Simulation summary

Fe7O12 (P-1) / r²SCAN+U / maximum local moment m_max 3.88 μ_B / magnetization 0.23 T / energy of the lowest non-ferromagnetic order relative to the ferromagnetic state -132.6 meV per magnetic atom
CeCrB₄ (Pbam) / r²SCAN / maximum local moment m_max 1.61 μ_B / magnetization 0.00 T / magnitude of the spin polarization at the Fermi level 0.0 % / energy of the lowest non-ferromagnetic order relative to the ferromagnetic state -20 meV per magnetic atom
Y₂MgCrO₆ (P2₁/c) / GGA-PBE / maximum local moment m_max 1.66 μ_B / magnetization 0.21 T / magnitude of the spin polarization at the Fermi level 100 % / energy of the lowest non-ferromagnetic order relative to the ferromagnetic state 29 meV per magnetic atom
Sr₄Sn₃VO₁₂ (P2₁/c) / r²SCAN+U (remark: the magnetic order is undecided) / maximum local moment m_max 0.74 μ_B / magnetization 0.00 T / energy of the lowest non-ferromagnetic order relative to the ferromagnetic state 0.0 meV per magnetic atom
Cs₅V₂Cl₉ (F222) / r²SCAN+rVV10 / maximum local moment m_max 2.35 μ_B / magnetization 0.00 T / energy of the lowest non-ferromagnetic order relative to the ferromagnetic state -194 meV per magnetic atom
Ba2BiIrO6 (R-3) / GGA-PBE / maximum local moment m_max 0.83 μ_B / magnetization 0.15 T / magnitude of the spin polarization at the Fermi level 100 % / energy of the lowest non-ferromagnetic order relative to the ferromagnetic state 5 meV per magnetic atom
Mn₂MoF₇ (P1̄) / r²SCAN+U / maximum local moment m_max 4.08 μ_B / magnetization 0.00 T / energy of the lowest non-ferromagnetic order relative to the ferromagnetic state -12 meV per magnetic atom
BaFeSi₂O₆ (I4/mmm) / r²SCAN+rVV10 / maximum local moment m_max 3.40 μ_B / magnetization 0.00 T / energy of the lowest non-ferromagnetic order relative to the ferromagnetic state -17 meV per magnetic atom
rocksalt GdSb / r²SCAN / maximum local moment m_max 7.09 μ_B / magnetization 0.00 T / magnitude of the spin polarization at the Fermi level 0.0 % / energy of the lowest non-ferromagnetic order relative to the ferromagnetic state -8 meV per magnetic atom
Y4ScNi2BiF (I4/mcm) / r²SCAN (remark: the magnetic order is undecided) / maximum local moment m_max 0.27 μ_B / magnetization 0.14 T / magnitude of the spin polarization at the Fermi level 16 % / energy of the lowest non-ferromagnetic order relative to the ferromagnetic state 1.4 meV per magnetic atom
Li3Mn2BeP3 (Imm2) / r²SCAN+rVV10 / maximum local moment m_max 3.71 μ_B / magnetization 0.00 T / energy of the lowest non-ferromagnetic order relative to the ferromagnetic state -564.8 meV per magnetic atom
Tl₂FeCl₅ (P4/mmm) / r²SCAN+U+rVV10 / maximum local moment m_max 4.00 μ_B / magnetization 0.00 T / energy of the lowest non-ferromagnetic order relative to the ferromagnetic state -120 meV per magnetic atom
TiCl₃ (P6₃/m) / GGA-PBE / maximum local moment m_max 0.54 μ_B / magnetization 0.00 T / energy of the lowest non-ferromagnetic order relative to the ferromagnetic state -7 meV per magnetic atom
Lu₃Co₄Al₅ (Pm) / r²SCAN / maximum local moment m_max 0.57 μ_B / magnetization 0.01 T / magnitude of the spin polarization at the Fermi level 4 %
NiRuSe4 (P21/c) / r²SCAN / maximum local moment m_max 1.19 μ_B / magnetization 0.00 T / energy of the lowest non-ferromagnetic order relative to the ferromagnetic state -78 meV per magnetic atom
Ca₅Mn₄O₁₀ (C2) / r²SCAN+U (remark: the magnetic order is undecided) / maximum local moment m_max 4.14 μ_B / magnetization 0.87 T / energy of the lowest non-ferromagnetic order relative to the ferromagnetic state 0.6 meV per magnetic atom
CuFeS₂ (I4̄2d) / r²SCAN / maximum local moment m_max 3.36 μ_B / magnetization 0.00 T / energy of the lowest non-ferromagnetic order relative to the ferromagnetic state -391.6 meV per magnetic atom [lab value: ordered moment 3.9 μB (chalcopyrite, for Fe)]
LiMnCl₃ (C2/m) / r²SCAN+U / maximum local moment m_max 4.44 μ_B / magnetization 0.00 T / energy of the lowest non-ferromagnetic order relative to the ferromagnetic state -13 meV per magnetic atom
IrVO₄ (P4̄2₁m) / r²SCAN / maximum local moment m_max 0.44 μ_B / magnetization 0.00 T / magnitude of the spin polarization at the Fermi level 97 % / energy of the lowest non-ferromagnetic order relative to the ferromagnetic state -31.9 meV per magnetic atom
V5O4F2 (P-3m1) / r²SCAN+U+rVV10 (remark: the magnetic order is undecided) / maximum local moment m_max 2.19 μ_B / magnetization 0.00 T
MnPd2F6 (P42/mnm) / r²SCAN (remark: the magnetic order is undecided) / maximum local moment m_max 4.00 μ_B / magnetization 0.10 T / energy of the lowest non-ferromagnetic order relative to the ferromagnetic state -132 meV per magnetic atom
Sm2FeMoO6 (P21/c) / HSE (remark: 4f moments left out) / maximum local moment m_max 3.96 μ_B / magnetization 0.19 T
Eu₂YBe₂Si₄ (Cmmm) / r²SCAN / maximum local moment m_max 6.69 μ_B / magnetization 0.98 T / magnitude of the spin polarization at the Fermi level 47 % / energy of the lowest non-ferromagnetic order relative to the ferromagnetic state 7 meV per magnetic atom
ScTiCrB₆ (Pmma) / GGA-PBE / maximum local moment m_max 0.84 μ_B / magnetization 0.00 T / magnitude of the spin polarization at the Fermi level 0.0 % / energy of the lowest non-ferromagnetic order relative to the ferromagnetic state -3 meV per magnetic atom
Pd5PtCu2 (P4/nmm) / r²SCAN (remark: the magnetic order is undecided) / maximum local moment m_max 0.19 μ_B / magnetization 0.11 T / magnitude of the spin polarization at the Fermi level 39 % / energy of the lowest non-ferromagnetic order relative to the ferromagnetic state 0.7 meV per magnetic atom
LaCo₈BeSi₄ (I4/mcm) / r²SCAN / maximum local moment m_max 1.56 μ_B / magnetization 0.57 T / magnitude of the spin polarization at the Fermi level 16 % / energy of the lowest non-ferromagnetic order relative to the ferromagnetic state 5.3 meV per magnetic atom
Ba₂CoNbO₆ (C2/c) / r²SCAN+U / maximum local moment m_max 2.98 μ_B / magnetization 0.00 T / energy of the lowest non-ferromagnetic order relative to the ferromagnetic state -28 meV per magnetic atom
Pb₂TiTcO₆ (Pnc2) / r²SCAN+U / maximum local moment m_max 1.49 μ_B / magnetization 0.00 T / energy of the lowest non-ferromagnetic order relative to the ferromagnetic state -269 meV per magnetic atom
La2NiRhO6 (P21/m) / r²SCAN+U / maximum local moment m_max 1.64 μ_B / magnetization 0.00 T / energy of the lowest non-ferromagnetic order relative to the ferromagnetic state -24 meV per magnetic atom
CeScS₂ (Fd3̄m) / GGA-PBE / maximum local moment m_max 0.59 μ_B / magnetization 0.00 T / magnitude of the spin polarization at the Fermi level 0.0 % / energy of the lowest non-ferromagnetic order relative to the ferromagnetic state -1 meV per magnetic atom
LiMg₃MoO₅ (P2) / r²SCAN+U / maximum local moment m_max 1.65 μ_B / magnetization 0.00 T
Sr₂NiUO₆ (C2/m) / r²SCAN+U / maximum local moment m_max 1.69 μ_B / magnetization 0.00 T / energy of the lowest non-ferromagnetic order relative to the ferromagnetic state -1 meV per magnetic atom